O-deficient monoclinic ZrO₂ (P21/c) with 1.56% of O sites vacant and uncompensated, epitaxially constrained to the polar phase's 0% biaxially strained (001) plane, in its own most stable orientation, Zr₃₂O₆₃ cell by r²SCAN (remark: not checked against measurements) => average clamped static dielectric constant 20.2, out-of-plane static dielectric constant (constant strain, long axis parallel to the film normal, twofold axis perpendicular to it) 16.7, ε∞ (mean) 5.08, lowest principal clamped static permittivity ε^S 16.4, intermediate principal value of the clamped static dielectric tensor 21.8, largest eigenvalue of the static dielectric tensor at fixed strain 22.5
polar orthorhombic (Pca21) ZrO2 with Ce on 12.5% of the cation sites, with the dopants filling adjacent cation planes in turn, normal to the polar phase's b axis, stress-free, Zr28Ce4O64 cell by HSE => average clamped static dielectric constant 28.5, κ along the long axis a (static, fixed strain) 22.6, ε22^S (static) 29.2, static dielectric constant parallel to the polarization axis c at constant strain 33.7